Simulation summary

Calculations on HfCp(NMe2)3 adsorbed on amorphous HfO2 with 6.7 F per nm² (molecularly adsorbed at 0.84 per nm²) with HSE06-D3//r2SCAN+rVV10 (remark: not checked against measurements; one small patch, and a learned potential made the glass; the surface is metastable, as it has a lower form) yield an adsorption energy (negative if bound) of -2.44 eV.
With r2SCAN+rVV10, we obtain for the reaction C2H4(g) → C2H4* (addition to dangling bonds; one C atom bonds to each site) at the two atoms of the upper terrace's last dimer (bare Si and bare Si) on otherwise H-covered Si(001)-2×1 with rebonded SB steps (4.73 nm² cell) a zero-point correction to the activation barrier (from the adsorbed state) of -0.01 eV, a zero-point correction to the transition-state energy (relative to the separated reactants) of 0.05 eV, a zero-point correction to the adsorption energy before reaction of 0.06 eV and a zero-point correction to the reaction energy (from the separated reactants to the product) of 0.10 eV.
Calculations on an H atom (neighbours Zn at 1.69 Å (which has 2 O), Zn at 1.79 Å (3 O); nearest O at 2.52 and 2.61 Å) at an O vacancy with one H 2.9 Å away (charge -1; as H on metal; the missing O was bonded to 1 Ga and 3 Zn; the metals nearest to the vacant site are Zn at 1.7 Å, Ga at 1.7 Å, Zn at 1.7 Å, Zn at 2.6 Å and Zn at 2.9 Å) in amorphous In-Ga-Zn oxide (In:Ga:Zn = 1:3:6) with r2SCAN (remark: such values missed their lab check, which had only other elements; a learned potential made the glass; metals trap two of the electrons, and in HSE06 such forms are almost never as stable as charge +1) yield a quadrupole coupling C_Q of ²H of -0.037 MHz and a field-gradient asymmetry η of 0.80.
Calculations on CH3C(CH2)CH3* dissociation to CH3C(CH2)CH2* + H* on the HfN(100) surface exposing both Hf and N with rev-vdW-DF2 yield a C-H distance in the transition state (breaking bond) of 1.54 Å, a magnitude of the transition state's imaginary frequency (rigid slab) of 812 cm-1, a net Bader charge on the adsorbate in the transition state of -0.98 e and a zero-point correction to the forward barrier of -0.10 eV.
Calculations on the reaction SiH2I2* → SiH2I* + I* on Ni/Si-terminated NiSi(111) precovered with 1.9 dmap per nm² (1.54 nm² cell, dmap: 1-dimethylamino-2-propoxide) with rev-vdW-DF2 (remark: this method missed its lab check on clean surfaces' barriers; the layer has a lower arrangement that the search missed) yield an activation barrier from the adsorbed reactant of 0.20 eV, a reverse activation barrier from the separately adsorbed products of 1.65 eV and an energy of the transition state relative to the gas-phase reactant of -0.67 eV.
With ωB97X-D3(BJ), we obtain for the gas-phase oxidative addition Rh(EtCp) + HBr → RhH(EtCp)Br a Hirshfeld charge on the Rh in the product of 0.28 e.
With optB88-vdW//rev-vdW-DF2, we obtain for hydrogen loss from adsorbed SiH2OCH(CH3)2 (SiH2OCH(CH3)2* → SiHOCH(CH3)2* + H*) on the Si/Ti-terminated C54-TiSi2(131) slab with bulk axes a < b < c (remark: the same calculation in rev-vdW-DF2 missed its lab check) an activation barrier from the adsorbed reactant of 0.74 eV.
Calculations on an O atom (in C4FeO4; bonded to C; O-C 1.14 Å; one of 2 alike) of the adsorbed product of the step Fe(CO)5 → Fe(CO)4* + CO on α-cristobalite SiO2(101) with 4.9 Q³ silanols/nm² (θ = 0.61 nm⁻²) with r2SCAN ΔSCF on r2SCAN+rVV10 geometries (remark: its lab check passed, but had no case like this; the product may have lower forms; less sure, as electrons probably drifted into a level that the hole pulls down) yield a core-level O 1s binding energy (from the vacuum level of the adsorbate-free surface, calibrated to one measured line) of 539.21 eV, a core-level O 1s binding-energy shift (relative to the substrate's own line) of 1.24 eV and a final-state (screening) part of the O 1s shift (relative to the substrate's own line) of -0.51 eV.
Calculations on near-interfacial aluminum vacancy in the Al2O3/Al0.25Ga0.75N(0001) system (6.0 Å into the Al0.25Ga0.75N from interface 1, the Ga face, (0001), of Al0.25Ga0.75N against Al2O3, at a site bonded to 4 N, Fermi level at the VBM of Al0.25Ga0.75N, against fcc Al) with HSE06 (remark: one site in one model; a broken-symmetry spin state; a hybrid's energy for a metal is a doubtful reference; not checked against measurements) yield a formation energy (charge +1) of 8.85 eV.
With r2SCAN on HSE06 geometries, we obtain for an interstitial Mo atom in 4H-silicon carbide (4H polytype, charge +1, spin 1/2, about C3v symmetry, nucleus: C with 4 Si at 1.88 Å, 5.08 Å from the atom with the most spin, mean of 3 alike) a net spin on the atom (in its Voronoi cell) of 0.006 electrons.
Calculations on an In atom (bonded to 6 O at 2.10 to 2.28 Å) in amorphous ternary oxide containing indium and zinc in a mole ratio of 1 to 2 (melt-quench model no. 5, without defects) with r2SCAN with semicore states (remark: such values missed their lab check, which had only other elements; a learned potential made the glass; the sign means little, as η is near 1) yield a quadrupole coupling C_Q of ¹¹⁵In of -127 MHz.
Calculations on a Mg atom (in C5H5Mg; bonded to 5 C, and to 4 Cu of the surface) of reacted MgCp2 (split into C5H5Mg (on Cu) and C5H5 (on Cu)) on clean (100) surface of copper (θ = 0.99 nm⁻²) with RPBE ΔSCF on r2SCAN+rVV10 geometries (remark: its lab check passed, but had no case like this; its calibration, in a metal, may not carry over; other products may be lower) yield a core-level Mg 2p3/2 binding energy (from the Fermi level, calibrated to one measured line) of 49.86 eV.
With PBE0-D3(BJ)/SMD//B3LYP-D4, we obtain for the aqueous-phase F⁻ attack that cleaves the Si–N bond of the SiN_x model cluster SiF3-NHSi(NH2)3 (3 extra explicit H2O, [etchant] = 1 M, associative pathway) (remark: this method missed its lab check; ωB97M-V's Si-N barriers are far below those from measured etch rates) a Gibbs energy barrier at 25 °C (largest rise from the reactants or any minimum reached first) of 41.0 kJ/mol and a log10 of the Eyring rate per bond in s⁻¹ (25 °C, 1 mol/L of etchant) of 5.6.
With HSE06-D3(BJ)//r2SCAN+rVV10, we obtain for the reaction O-Zr(NMe2)3* + H2O → O-Zr(NMe2)2(OH)* + HNMe2 (co-reactant's ligand exchange; following O-H* + Zr(NMe2)4 → O-Zr(NMe2)3* + HNMe2; the grafted Zr is bonded to one O and two OH of the surface) on La2O3 (0001) (hexagonal, hydroxylated, 10.0 OH/nm²) (surface supercell of 1.20 nm²) (remark: r2SCAN+rVV10 missed its lab check on barriers; a higher saddle may lie on the way; the saddle covers only a later part of the step; the saddle covers only part of the step) a reverse barrier (from the adsorbed products) of -0.02 eV.
Calculations on HI on Cl/Rh(111) at an Cl precoverage of 7.0 atoms/nm² (A = 1.01 nm²) with r2SCAN+rVV10//rev-vdW-DF2 (remark: the same calculation in rev-vdW-DF2 missed its lab check on clean surfaces; an adsorbed state may be short-lived; the slab's lower magnetic state isn't used) yield an adsorption energy (negative if bound) of -0.46 eV and a change in adsorption energy from the clean surface (positive if weaker) of 0.44 eV.
With r2SCAN on HSE06 geometries, we obtain for a complex of a missing O atom and Hf-site La in hafnon (hafnium orthosilicate) (charge 0, spin 1/2, about Cs symmetry, nucleus: La with 7 O at 2.30 to 2.46 Å, part of the defect, 3.57 Å from the atom with the most spin) (remark: this charge is never the stable one) a net spin on the atom (in its Voronoi cell) of 0.077 electrons.